Y3Ni2Ge2 (Immm) by r2SCAN → lightness in the CIE L*a*b* color space 75, CIE a* 4, b* value 10, chroma (C*ab) 11
ScZrFe2 (Fm-3m) by r2SCAN → lightness in the CIE L*a*b* color space 80, CIE a* 2, b* value 8, chroma (C*ab) 8
Ca2Ni3ZnAs4 (P-4m2) by r2SCAN → lightness in the CIE L*a*b* color space 63, CIE a* 5, b* value -7, chroma (C*ab) 9
Zr3PdPtAuZn3 (P-6) by r2SCAN → lightness in the CIE L*a*b* color space 81, CIE a* 1, b* value 4, chroma (C*ab) 4
La2Ag2Zn3 (C2/m) by r2SCAN → lightness in the CIE L*a*b* color space 82, CIE a* 1, b* value 2, chroma (C*ab) 2
ScTa2Ru5B2 (Cmmm) by r2SCAN → lightness in the CIE L*a*b* color space 79, CIE a* 0.00, b* value 0.00, chroma (C*ab) 1
CaNiSn4 (Cmcm) by r2SCAN → lightness in the CIE L*a*b* color space 84, CIE a* 0.00, b* value 1, chroma (C*ab) 1
Y3Mg3CuAgAl (P-6) by r2SCAN → lightness in the CIE L*a*b* color space 85, CIE a* -3, b* value 7, chroma (C*ab) 7
Sc4PdPt2Au (R-3m) by r2SCAN → lightness in the CIE L*a*b* color space 72, CIE a* 5, b* value 32, chroma (C*ab) 32
Zr2Ni6Ga (P-3m1) by r2SCAN → lightness in the CIE L*a*b* color space 82, CIE a* -2, b* value 5, chroma (C*ab) 5
PrCoAl4 (Pmma) by r2SCAN → lightness in the CIE L*a*b* color space 78, CIE a* 1, b* value 1, chroma (C*ab) 1
HfCuIn (P63mc) by r2SCAN → lightness in the CIE L*a*b* color space 73, CIE a* 3, b* value -1, chroma (C*ab) 3